When Hf1 N8 Si5 (space group Pm, monoclinic) (constrained to the GeSi5N8 lattice) is calculated with GFN1-xTB (tight binding), the orientationally averaged effective hole mass (harmonic average) is 2.472 m0.
When Mg3Al2S6 (space group R3) is calculated with GGA-PBEsol, the orientationally averaged effective hole mass (harmonic average) is 1.886 m0.
When layered perovskite Na2La2Ti3O10 (2 GPa) is calculated with GGA-PBEsol (remark: doubtful), the orientationally averaged effective hole mass (harmonic average) is 1.572 m0.
We ran r²SCAN on lanthanum lutetium aluminum oxide (LaLuAl2O6) (space group P-3m1, trigonal) (+2.25% (11-20) biaxial strain, out-of-plane dimension fixed) and found that its orientationally averaged effective hole mass (harmonic average) is 1.938 m0, its E(ε) − E(0) is 14.07 meV per atom and its average in-plane stress (tensile positive) is 8.196 GPa.
We ran rev-vdW-DF2 on α-Bi2SeO5 (space group Aem2) (-4.5% biaxial strain in the (100) plane) and found that its orientationally averaged effective hole mass (harmonic average) is 1.659 m0, its E(ε) − E(0) is 24.80 meV per atom and its average in-plane stress (tensile positive) is -5.335 GPa.
We ran GGA-PBEsol on ordered Ge0.2Si0.8C (space group P3m1, trigonal) (+1% (0001) biaxial strain, out-of-plane dimension fixed) and found that its orientationally averaged effective hole mass (harmonic average) is 0.573 m0 and its average in-plane stress (tensile positive) is 5.706 GPa.
When ordered Ga0.75Al0.25P0.75Sb0.25 (space group Pmm2, orthorhombic) is calculated with GGA-PBEsol, the orientationally averaged effective hole mass (harmonic average) is 0.187 m0.
We ran r²SCAN on ordered Cd0.875Zn0.125Se (space group P3m1, trigonal) and found that its orientationally averaged effective hole mass (harmonic average) is 0.285 m0.
We ran mBJ on Ba2 O9 Sn1 Sr1 Ti2 (space group Cmmm, orthorhombic) (remark: doubtful) and found that its orientationally averaged effective hole mass (harmonic average) is 1.540 m0.
We ran GGA-PBEsol on ordered Ba0.5Sr0.5TiO3 (space group P4mm, tetragonal) (+3% (001) biaxial strain, out-of-plane dimension fixed) (remark: doubtful) and found that its orientationally averaged effective hole mass (harmonic average) is 1.222 m0.
When Al6 B1 Ga1 P8 (space group P-42m, tetragonal) is calculated with GGA-PBE, the orientationally averaged effective hole mass (harmonic average) is 0.327 m0.
We ran RPBE on ordered Sn0.25Si0.75C (space group Pmm2, orthorhombic) and found that its orientationally averaged effective hole mass (harmonic average) is 0.628 m0.